Calculated properties

formula & symmetry & case & functional & remark & result \\
\hline
Ba2SeBr2 & R-3m, rhombohedral & - & r2SCAN+rVV10 & - & E_exf per unit area 9.5 meV/Å²; exfoliation energy per atom 38 meV/atom; exfoliation energy from a more stable stacking 13.4 meV/Å²; ionization potential (IP) of the isolated layer 6.90 eV \\
ordered Hg0.5Cd0.5Te & Pmn2_1, orthorhombic & hydrogen at an interstitial site & DD-RSH-CAM & - & donor level (+/0) above E_v 1.00 eV; donor level (+/0) below E_c 0.00 eV \\
Ti5Ge3 & P6_3/mcm, hexagonal & dilute Sc impurity & r²SCAN & it replaces Ti & solution energy referenced to the solute chemical potential at saturation 0.06 eV; volume change 4.9 Å³ per solute atom \\
α-lithium aluminum hexahydride (01-12) surface & - & terminated by LiH2 over Li, from the bulk band edges & HSE & - & electron affinity χ 0.78 eV \\
Ni5Sb2 (20-1) surface & C2/m, monoclinic & terminated by NiSb over Ni3Sb & r²SCAN & - & electron work function 4.58 eV \\
Pd2Al & Pnma & (001) surface, ending in Pd over Al & r²SCAN & - & Δz of surface Pd (positive away from the slab center) -0.15 Å \\
YMoB4 & Pbam & (211) surface, ending in YMoB4 over YMoB4, from the bulk band edges & r²SCAN & - & electron affinity χ 3.85 eV \\
1T-tantalum disulfide & - & - & r2SCAN+rVV10 & - & nearest-neighbour Ta–S distance 2.47 Å \\
wurtzite beryllium oxide & P6_3mc, hexagonal & oxygen divacancy & r²SCAN & v_O–v_O(-4) may not be converged & transition level (2−/4−) above E_v 7.92 eV \\
Cr4ZnCuSe8 (100) surface & F-43m, cubic & terminated by Cu over 2 Se and, on the other side, terminated by 2 Se over Cr2Se2 & r²SCAN & - & mean E_surf 0.59 J m⁻²; directionally averaged mean tensile surface stress f 0.6 N/m \\
Zn4Cu2Sr9O14 & C2/m, monoclinic & iron incorporated on the zinc sublattice, Wyckoff site 4i, x = 0.39, y = 0, z = 0.8 & r2SCAN with HSE06 band edges & - & donor level (+/0) above E_v 2.63 eV; donor level (+/0) below E_c 1.00 eV \\
BiO(IO3) (bismuth oxyiodate) & Pca2_1, orthorhombic & oxygen vacancy, 4a site at (0.12, 0.22, 0.39) & DD-RSH-CAM & further charges may be stable & transition level (2+/0) above E_v 2.09 eV; transition level (2+/0) below E_c 2.13 eV \\
Ni0.25Cu0.75WO4 & P2/c, monoclinic & chemically disordered alloy & HSE & The cell didn't keep the structure that is given, since it was strained by 5%, so its values are those of a distorted form & calculated E_gap 3.15 eV \\
Cu2Cd0.25Zn0.75GeS4 & Pmn2_1, orthorhombic & chemically disordered alloy & r²SCAN & - & alloy mixing energy E_mix 2.5 meV/atom; regular-solution interaction parameter 0.106 eV per shared site; theoretical density 4.46 g/cm^3; excess volume relative to Vegard's law 0.0 % \\
antiperovskite BiSr3N & - & lanthanum incorporated on the strontium sublattice & HSE & - & donor level (+/0) above E_v 0.92 eV; donor level (+/0) below E_c 0.00 eV \\
Ta2O9Te2 & P2_1/c, monoclinic & tellurium vacancy, Wyck. 4e, frac. coords [0.13, 0.64, 0.82] & HSE & - & double donor level (2+/+) above E_v 0.69 eV; double donor level (2+/+) below E_c 3.98 eV; donor level (+/0) above E_v 1.58 eV; donor level (+/0) below E_c 3.09 eV; transition level (0/4−) above E_v 2.38 eV; transition level (0/4−) below E_c 2.30 eV \\